HSE06 on r2SCAN geometries run on amorphous InGaZnO_x (In/Ga/Zn molar ratio 10/1/1), O atom (bonded to 5 In; to 4 In without the defect; 3.07 Å from the defect) at an O vacancy (charge 0; the missing O was bonded to 3 In; nearest metals In at 1.3 Å, In at 1.9 Å, In at 2.5 Å, In at 3.6 Å and In at 3.6 Å) (remark: such values missed their lab check; a learned potential made the glass; includes a lasting rearrangement of the glass) finished: ¹⁷O quadrupolar coupling constant C_Q = -1.42 MHz
HSE06 on r2SCAN geometries run on amorphous In-Zn mixed oxide with a molar In-to-Zn ratio of 1:5, O atom (bonded to 4 Zn; 2.89 Å from the defect) at interstitial H (charge +1; as a hydroxyl; nearest metals Zn at 2.4 Å, Zn at 2.5 Å, Zn at 2.5 Å, Zn at 2.6 Å and Zn at 2.7 Å) (remark: such values missed their lab check; a learned potential made the glass; includes a lasting rearrangement of the glass) finished: ¹⁷O quadrupolar coupling constant C_Q = -2.24 MHz
r2SCAN run on amorphous InGaZnO_x (In/Ga/Zn molar ratio 1/1/2), O atom (bonded to 2 In and 2 Zn; 3.79 Å from the defect) at interstitial H (charge -1; as a hydroxyl; nearest metals Zn at 2.4 Å, Zn at 2.4 Å, Zn at 2.5 Å, Ga at 2.8 Å and In at 3.0 Å) (remark: such values missed their lab check; a learned potential made the glass; it may ionize in a larger cell; metals trap two of the electrons, and in HSE06 such forms are almost never as stable as charge +1) finished: ¹⁷O quadrupolar coupling constant C_Q = -1.94 MHz, quadrupole asymmetry parameter η = 0.59
HSE06 on r2SCAN geometries run on amorphous InGaZnO_x (In/Ga/Zn molar ratio 3/1/2), O atom (bonded to 1 In, 1 Ga and 2 Zn; to 1 In and 2 Zn without the defect; 3.63 Å from the defect) at interstitial H (charge +1; as a hydroxyl; nearest metals In at 2.5 Å, Zn at 2.5 Å, Zn at 2.5 Å, Ga at 2.7 Å and Ga at 3.0 Å) (remark: such values missed their lab check; a learned potential made the glass) finished: ¹⁷O quadrupolar coupling constant C_Q = -3.54 MHz
HSE06 on r2SCAN geometries run on amorphous In-Zn oxide (In:Zn = 2:1), O atom (of a hydroxyl; neighbours Zn at 2.05 Å (which has 4 O), In at 2.21 Å (6 O), Zn at 2.30 Å (5 O); H at 0.996 Å; 1.0 Å from the defect) at interstitial H (charge +1; as a hydroxyl; nearest metals Zn at 2.4 Å, In at 2.7 Å, In at 2.7 Å, Zn at 2.8 Å and In at 2.9 Å) (remark: such values missed their lab check; a learned potential made the glass; includes a lasting rearrangement of the glass) finished: ¹⁷O quadrupolar coupling constant C_Q = -4.40 MHz, quadrupole asymmetry parameter η = 0.58
LAK on r2SCAN geometries run on amorphous InGaZnO_x (In/Ga/Zn molar ratio 1/3/2), O atom (bonded to 2 In and 1 Ga; 3.19 Å from the defect) at an O vacancy (charge 0; the missing O was bonded to 1 In, 1 Ga and 1 Zn; nearest metals Zn at 1.5 Å, Ga at 1.6 Å, In at 2.5 Å, Ga at 3.1 Å and Ga at 3.1 Å) (remark: such values missed their lab check; a learned potential made the glass) finished: ¹⁷O quadrupolar coupling constant C_Q = 4.72 MHz
r2SCAN run on amorphous Ga-Zn mixed oxide with a molar Ga-to-Zn ratio of 1:1, O atom (bonded to 2 Ga and 2 Zn; 2.87 Å from the defect) at an O vacancy (charge +2; the missing O was bonded to 1 Ga and 3 Zn; nearest metals Zn at 2.0 Å, Zn at 2.3 Å, Zn at 2.5 Å, Ga at 3.2 Å and Ga at 3.2 Å) (remark: such values missed their lab check; a learned potential made the glass; includes a lasting rearrangement of the glass) finished: ¹⁷O quadrupolar coupling constant C_Q = 2.70 MHz, quadrupole asymmetry parameter η = 0.40
LAK on r2SCAN geometries run on amorphous InGaZnO4 generated with a cooling rate of 3 K/ps, O atom (bonded to 3 In; 3.92 Å from the defect) at an O vacancy holding one H (charge -1; as H on metal; the missing O was bonded to 2 In and 1 Ga; nearest metals Ga at 1.7 Å, In at 1.8 Å, In at 2.2 Å, Ga at 3.3 Å and Zn at 3.5 Å) (remark: such values missed their lab check; a learned potential made the glass; it may ionize in a larger cell; metals trap two of the electrons, and in HSE06 such forms are almost never as stable as charge +1) finished: ¹⁷O quadrupolar coupling constant C_Q = 3.76 MHz